Calculated properties

Compound & Case & Functional & Remark & Result \\
\hline
SiHI$_2$ on iPr-amd-precovered Ni/Si-terminated NiSi(111) (1.3 iPr-amd/nm²) & 1.54 nm² cell, iPr-amd: N,N'-diisopropylacetamidinate & RPBE//rev-vdW-DF2 & the same calculation in rev-vdW-DF2 missed its lab check on clean surfaces; an adsorbed state may be short-lived; the clean surface's cell may differ in width & weakening of adsorption relative to the clean surface (positive if weaker) 0.99 eV \\
Ti6 cluster adsorbed on the clean (-111) surface of monoclinic HfO$_2$ & lowest heaped or upright form & r²SCAN+rVV10 & - & shortest intracluster Ti–Ti distance 2.40 Å; nearest-neighbour distance to surface O 2.01 Å; cluster charge by Bader (QTAIM) partitioning 2.57 e; μ$_{spin}$(cluster), Hirshfeld 1.5 μB; E$_{adh}$ (vs. isolated cluster at its as-adsorbed geometry, positive if bound) 12.09 eV \\
bare Ge(100), with buckled dimers (p(2×2)) & F atom (bonded to C; F-C 1.37 Å; one of 4 alike) of intact adsorbed hexafluorobutadiene, coverage 0.78 per nm² & PBEsol ΔSCF on r²SCAN+rVV10 geometries & its lab check passed, but had no case like this & E$_B$(F 1s) (adsorbate-free surface E$_{vac}$ = 0, calibrated to one experimental line) 691.15 eV \\
corundum (alumina) & Tc-for-Al substitution, charge 0, spin 1, about C1 symmetry, nucleus: Al with 6 O at 1.85 to 1.99 Å, 3.53 Å from the atom with the most spin & PBEsol on HSE06 geometries & - & ²⁷Al quadrupolar coupling constant -3.65 MHz; ∫(ρ↑ − ρ↓) dV over the atom's Voronoi cell 0.005 electrons \\